DFT results

WMo2 (P-1) was studied in DFT-r2SCAN, where its longest distance from Mo to its first shell of neighbours equals 2.740 Å.

Within r2SCAN+D3(BJ), ZrMoS4 (Pmmn) is found to have a longest distance from Mo to its first shell of neighbours of 2.447 Å.

LT-ZrMo2O8 was studied in DFT-r2SCAN, where its longest distance from Mo to its first shell of neighbours equals 1.812 Å.

BaSrMo2O8 (Pm) (-1.6% biaxial strain in the (100) plane) was studied in DFT-HSE06, where its longest distance from Mo to its first shell of neighbours equals 1.776 Å and its strain normal to the (100) plane equals 2.383 %.

Within DFT-HSE06, BiMoN3 (Cmcm) is found to have a longest distance from Mo to its first shell of neighbours of 1.949 Å.

β-MoB (Cmcm) ((100) biaxial strain, ε = +3.6%) was studied in DFT-r2SCAN, where its longest distance from Mo to its first shell of neighbours equals 2.621 Å and its strain normal to the (100) plane equals -2.233 %.

Within DFT-r2SCAN, W4Mo (Fmmm) (uniaxial [010] strain of +2.4%) is found to have a longest distance from Mo to its first shell of neighbours of 2.782 Å and a mean transverse strain of -0.651 %.

Within DFT-HSE06, ZnMoO4 (P2/c) (-3% biaxial strain in the (100) plane) is found to have a longest distance from Mo to its first shell of neighbours of 1.861 Å and a strain normal to the (100) plane of 2.675 %.

Within DFT-r2SCAN, Hf2Mo (Cmcm) (uniaxial [010] strain of +1%) is found to have a longest distance from Mo to its first shell of neighbours of 2.979 Å.

MoPt2 (Immm) (uniaxial [100] strain of -0.5%) was studied in DFT-r2SCAN, where its longest distance from Mo to its first shell of neighbours equals 2.796 Å and its mean transverse strain equals 0.139 %.

MoC (Cmcm) (at 8 GPa) was studied in DFT-r2SCAN, where its longest distance from Mo to its first shell of neighbours equals 2.141 Å and its change in volume equals -4.789 %.